Calculated properties

We ran AM05 on ordered ZnS0.25Se0.25Te0.5 [No. 160] and found that its me* is 0.10 m₀.
We ran HSE on BaCd2S3 [Immm] and found that its me* is 0.18 m₀.
We ran GGA-PBEsol on Sc2OSeF2 [No. 166] and found that its me* is 1.26 m₀.
When barium orthothiosilicate [No. 11] is calculated with r²SCAN, the me* is 0.94 m₀.
We ran mBJ on the lead cadmium sulfide PbCd5S6 [No. 146] and found that its me* is 0.36 m₀.
We ran r²SCAN on ordered ZnAl0.75Ga0.25PO [No. 1] and found that its me* is 0.24 m₀.
When SrCaOTe [No. 186] is calculated with r²SCAN+D3(BJ)-ATM, the me* is 0.38 m₀.
When ordered PbS0.25Se0.5Te0.25 [No. 65] is calculated with HSE (remark: doubtful), the me* is 0.14 m₀.
When the sodium indium iodide Na2InI3 [No. 71] is calculated with r²SCAN (remark: doubtful), the me* is 0.45 m₀.
We ran r²SCAN on the sodium magnesium zirconium telluride Na2MgZrTe4 [No. 10] (remark: doubtful) and found that its me* is 0.33 m₀.
We ran r²SCAN on the titanium palladium platinum germanide Ti4Pd3PtGe4 [No. 215] and found that its me* is 1.04 m₀.
When Ta2SbAsO10 [P-4] is calculated with DFT-LDA, the me* is 0.54 m₀.
When Cu2InGaSe2S2 [Fmm2] is calculated with r²SCAN+SOC, the me* is 0.09 m₀.
When Cs2K2OI2 [No. 139] is calculated with r²SCAN, the me* is 0.36 m₀.
When ordered Ca2AsCl0.5I0.5 [No. 166] is calculated with HSE, the me* is 0.44 m₀.
We ran DFT-LDA on NaTlSe2S [No. 8] and found that its me* is 0.18 m₀.
We ran optB88-vdW on SnGe3STe3 [Pm] (remark: doubtful: the gap is so narrow that the bands may be inverted) and found that its me* is 0.17 m₀.
When In3GaAl2Sb6 [Pmm2] is calculated with r²SCAN, the me* is 0.04 m₀.
When the tin mercury zinc telluride SnHg2ZnTe4 [No. 115] is calculated with HISS+SOC, the me* is 0.18 m₀.
We ran r²SCAN+rVV10 on MgTlI3 [P21/m] and found that its me* is 0.43 m₀.
We ran GGA-PBEsol on Ba2Sr2O3 [Cmm2] (remark: doubtful: the gap is so narrow that the bands may be inverted) and found that its me* is 0.26 m₀.
When Au3PS4 [No. 31] is calculated with GGA-PBEsol (remark: doubtful: it relaxed to a cell whose proportions differ from the given one's by over 8%), the me* is 1.38 m₀.
We ran GGA-PBEsol on the cesium beryllium arsenide CsBeAs [No. 129] (remark: doubtful: two programs disagree under PBEsol) and found that its me* is 0.17 m₀.
When SbGa2Al3As6 [No. 156] is calculated with HSE (remark: doubtful: the gap is so narrow that the bands may be inverted), the me* is 0.64 m₀.
We ran revTPSS on PbGe2SSeTe [No. 107] and found that its me* is 0.27 m₀.
We ran GGA-PBEsol on the rubidium strontium magnesium antimonide Rb2SrMgSb2 [No. 115] and found that its me* is 0.15 m₀.
We ran PBEsol+D3 on Sr4Sb2O [No. 107] (remark: doubtful) and found that its me* is 0.18 m₀.
When Zn6SSe4Te [No. 156] is calculated with GGA-PBEsol, the me* is 0.10 m₀.
We ran GGA-PBEsol on AlB4P4Sb [I-4] and found that its me* is 0.34 m₀.
When ordered Cs0.5Rb0.5Li2As [No. 25] is calculated with rVV10+SOC, the me* is 0.19 m₀.
When BAl3P3As [Pmm2] is calculated with mBJ, the me* is 0.45 m₀.
We ran rMGGAC on CsRb3TeHI [No. 44] and found that its me* is 0.55 m₀.